First-principles data

## the reaction 2 Al(CH3)2Cl(g) + 1/3 [CuI]3(g) → Cu(s) + Al(CH3)2I(g) + Al(CH3)Cl2(g) + CH3(g)
optB88-vdW//rev-vdW-DF2 results
remark: this method missed its lab check, putting depositions too far uphill
electronic energy change of the reaction, ΔE: 1.01 eV
reaction free energy at 200 °C with each gas at 1 bar: 0.57 eV
reaction free energy at 300 °C with each gas at 1 bar: 0.49 eV
reaction free energy at 400 °C with each gas at 1 bar: 0.42 eV

## reaction IrCl(CO)3(g) + 1/4 Si2H6(g) → Ir(s) + 1/2 SiCl2(g) + 3 CO(g) + 3/4 H2(g)
r2SCAN+rVV10//rev-vdW-DF2 results
remark: this method missed its lab check, putting depositions too far uphill
electronic energy change of the reaction, ΔE: 2.03 eV
reaction free energy at 200 °C with each gas at 1 bar: -0.07 eV
reaction free energy at 300 °C with each gas at 1 bar: -0.47 eV
reaction free energy at 400 °C with each gas at 1 bar: -0.86 eV

## reaction 9 CoSi2(s) + Co(tmeda)Cl2(g) → 1/2 Si3N4(s) + 10 CoSi(s) + 6 SiC(s) + 1/2 SiCl4(g) + 8 H2(g), tmeda: tetramethylethylenediamine
optB88-vdW//rev-vdW-DF2 results
remark: this method missed its lab check, putting depositions too far uphill
electronic energy change of the reaction, ΔE: -6.10 eV
reaction free energy at 200 °C with each gas at 1 bar: -11.55 eV
reaction free energy at 300 °C with each gas at 1 bar: -12.32 eV
reaction free energy at 400 °C with each gas at 1 bar: -13.10 eV

## the reaction Co(tmeda)Cl2(g) + Si3H8(g) → CoSi2(s) + tmeda(g) + SiCl2(g) + 4 H2(g), tmeda: tetramethylethylenediamine
optB88-vdW//rev-vdW-DF2 results
remark: this method missed its lab check, putting depositions too far uphill
electronic energy change of the reaction, ΔE: -1.03 eV
reaction free energy at 200 °C with each gas at 1 bar: -3.40 eV
reaction free energy at 300 °C with each gas at 1 bar: -3.82 eV
reaction free energy at 400 °C with each gas at 1 bar: -4.26 eV

## the reaction Ta(N(CH3)2)5(g) + 4 SiH3Cl(g) → TaSi2(s) + 2 SiH2Cl2(g) + 5 CH3NCH2(g) + 13/2 H2(g)
RPBE//rev-vdW-DF2 results
remark: this method missed its lab check, putting depositions too far uphill
electronic energy change of the reaction, ΔE: 3.69 eV
reaction free energy at 200 °C with each gas at 1 bar: -2.91 eV
reaction free energy at 300 °C with each gas at 1 bar: -4.08 eV
reaction free energy at 400 °C with each gas at 1 bar: -5.26 eV

## reaction 3 Mo(CO)6(g) + 4/3 SiH3Cl(g) → Mo3Si(s) + 1/3 SiCl4(g) + 18 CO(g) + 2 H2(g)
RPBE//rev-vdW-DF2 results
remark: this method missed its lab check, putting depositions too far uphill
electronic energy change of the reaction, ΔE: 12.39 eV
reaction free energy at 200 °C with each gas at 1 bar: 0.69 eV
reaction free energy at 300 °C with each gas at 1 bar: -1.52 eV
reaction free energy at 400 °C with each gas at 1 bar: -3.71 eV

## reaction NiCp(NO)(g) + 2/3 Si3H8(g) → NiSi2(s) + 1/3 CpH(g) + 2/3 C2H2(g) + HCN(g) + CO(g) + 3 H2(g)
optB88-vdW//rev-vdW-DF2 results
remark: this method missed its lab check, putting depositions too far uphill
electronic energy change of the reaction, ΔE: 0.30 eV
reaction free energy at 200 °C with each gas at 1 bar: -2.71 eV
reaction free energy at 300 °C with each gas at 1 bar: -3.26 eV
reaction free energy at 400 °C with each gas at 1 bar: -3.82 eV

## reaction Ru(acac)2(CO)2(g) + SiH3N(CH3)2(g) → RuSi(s) + 4/5 CH2CCCCH2(g) + CH3NCH2(g) + 2 CH3CHO(g) + 4 CO(g) + 17/5 H2(g), acac: acetylacetonate
RPBE//rev-vdW-DF2 results
remark: this method missed its lab check, putting depositions too far uphill
electronic energy change of the reaction, ΔE: 7.33 eV
reaction free energy at 200 °C with each gas at 1 bar: -0.33 eV
reaction free energy at 300 °C with each gas at 1 bar: -1.69 eV
reaction free energy at 400 °C with each gas at 1 bar: -3.06 eV